Calculated properties

Within HSE06 hybrid DFT, a Si atom (bonded to 4 O at 1.61 to 1.63 Å; 4.4 Å into the amorphous SiO2 from the interface) in a stack of (110)Si/SiO2 structure (model no. 2) (remark: one small model of the interface) is found to have an IAO partial charge on Si in the ground state of 1.84 e.
Within HSE06 hybrid DFT, a Si atom (bonded to 4 O at 1.58 to 1.61 Å; 2.0 Å into the amorphous SiO2 from the interface) in a stack of nitrided SiO2 on the (11-20) face of 4H-SiC (remark: one small model of the interface) is found to have an IAO partial charge on Si in the ground state of 1.83 e.